## ordered In0.5Al0.5N (space group Cm, monoclinic), Si replacing Al (site 2 of 3), 1 in every 8 substituted
HSE06 results
ΔE_sub: 2.02 eV

## paolovite (Pd2Sn), Pb replacing Sn, 1 in every 8 substituted
r2SCAN results
ΔE_sub: 0.83 eV

## Nb2Pt3S8Se2 (space group P-3m1, trigonal), Bi replacing Se, 1 in every 6 substituted
optB88-vdW results
remark: doubtful: it includes the strain energy of another functional's geometry
ΔE_sub: 0.77 eV

## Ti8C5 (space group R-3m, rhombohedral), Sn replacing Ti (3-fold site), 1 in every 16 substituted
optB88-vdW results
remark: doubtful: it includes the strain energy of another functional's geometry
ΔE_sub: 2.55 eV

## Zr2Ta2MoC5 (space group Cm, monoclinic), B replacing C (next to 6 Ta), 1 in every 15 substituted
r2SCAN results
ΔE_sub: 0.04 eV

## ordered In0.5Al0.5As (space group P3m1, trigonal), Si replacing Al, 1 in every 9 substituted
PBEsol results
remark: doubtful
ΔE_sub: 1.53 eV

## chalcopyrite cadmium silicon diarsenide, Sr replacing Cd, 1 in every 8 substituted
LDA results
remark: doubtful: it includes the strain energy of another functional's geometry
ΔE_sub: -0.50 eV

## IrPtCuAl (space group F-43m, cubic), Fe replacing Pt, 1 in every 8 substituted
MACE-MPA-0 (machine-learned potential) results
ΔE_sub: 1.01 eV

## Li3NbO4 (space group I-43m), V substituting for Nb, 1 in 4
HSE06 results
remark: doubtful: it includes the strain energy of another functional's geometry
ΔE_sub: 1.43 eV

## Sr2Au3Ga4Sb (space group C222), In substituting for Ga (site 1 of 3), 1 in 12
r²SCAN+SOC results
remark: doubtful: it includes the strain energy of another functional's geometry
ΔE_sub: 0.08 eV

## honeycomb lithium iridate, Hf replacing Ir, 1 in every 6 substituted
HSE06 results
remark: doubtful: it includes the strain energy of another functional's geometry
ΔE_sub: -8.04 eV

## Sc2ZrS3 (space group P63/mmc), Ti substituting for Zr, 1 in 6
PET-OMat-S (machine-learned potential) results
ΔE_sub: 0.54 eV